First-principles data

HSE06 run on monoclinic hafnium(IV) oxide (space group P21/c, no. 14), molybdenum replacing hafnium (MoHf), most stable geometry for each charge state (remark: not checked against measurements) finished: relaxation volume (charge +1, Fermi level at the valence band top) = -4.8 Å³, relaxation volume (charge +1, Fermi level at the conduction band bottom) = -4.7 Å³
HSE06 on r²SCAN geometries run on amorphous In-Ga-O with In:Ga = 1:2, O atom (bonded to 3 Ga; 3.94 Å from the defect) at interstitial H (charge -1; as H on metal; nearest metals In at 1.8 Å, Ga at 1.9 Å, Ga at 3.2 Å, In at 3.3 Å and Ga at 3.7 Å) (remark: such values missed their lab check; a learned potential made the glass; usually not the lowest form at this charge) finished: quadrupole coupling C_Q of ¹⁷O = 6.91 MHz
ωB97X-D3(BJ) run on gaseous WCl⁻, quintet, anion of: tungsten monochloride finished: Hirshfeld charge on the W atom = -0.60 e, Hirshfeld charge on the Cl atom = -0.40 e, Hirshfeld spin population on the W atom = 3.88, Hirshfeld spin population on the Cl atom = 0.12
r2SCAN run on H interstitial in amorphous In-Ga-Zn-O (In:Ga:Zn = 2:2:1), q = +1, hydroxyl, r(O–Ga) = 1.92 Å, r(O–Zn) = 2.00 Å, r(H···O) = 1.74 Å for the next-nearest O (remark: a learned potential made the glass; this method's wavenumbers just missed their lab check) finished: harmonic O-H stretch wavenumber = 3164 cm-1, O-H bond length = 0.995 Å, Bader charge of H = 0.63 e
harmonic transition-state theory on RPBE//rev-vdW-DF2 run on reaction Si2H6* → SiH3SiH2* + H* on Si-terminated ZrSi2(021) (axes c < a < b) (remark: a pose with a barely broken bond is lower; the reactant is unbound in this method, so this means little) finished: log10 of the forward rate constant in s⁻¹ (200 °C) = 12.1, log10 of the forward rate constant in s⁻¹ (300 °C) = 12.2, log10 of the forward rate constant in s⁻¹ (400 °C) = 12.2
RPBE//rev-vdW-DF2 run on Si2H6 adsorbed on the Ir(111) surface with 1.9 preadsorbed acetylacetonate ligands per nm², 1.61 nm² cell, acac: acetylacetonate (remark: the same calculation in rev-vdW-DF2 missed its lab check on clean surfaces; an adsorbed state may be short-lived; only a state on top of the layer, and a chemisorbed one may have been missed; it may split as it lands) finished: adsorption energy (negative if bound) = 0.18 eV
r²SCAN+rVV10 run on SiH2I2 on θ-TaN(0001), clean Ta-terminated slab, coverage 1.12 per nm², reacted: split into SiH2 (on Ta) and 2 × I (on Ta), 2 I-Si bonds opened (remark: this method missed its lab check; the surface is metastable, as it has a lower form) finished: reactive adsorption energy from the gas (negative if exothermic) = -7.34 eV
optB88-vdW//r²SCAN+rVV10 run on clean Co(0001), reaction [C6H5N]H* + Ru(EtCp)2 → [C6H5N]Ru(EtCp)* + EtCpH (Ru(EtCp)2 = bis(ethylcyclopentadienyl)ruthenium) at a full inhibitor layer of aniline (bound by aniline → C6H6N* + ½ H2; 2.0 per nm²), less one molecule per cell,, slab cell with a surface area of 1.47 nm² (remark: not checked against measurements) finished: transition-state energy (relative to the separated reactants) = 1.09 eV, activation barrier (from the adsorbed state) = 2.28 eV, reaction energy (from the separated reactants to the adsorbed products) = 0.53 eV, reaction energy (from the separated reactants to the separated products) = -0.55 eV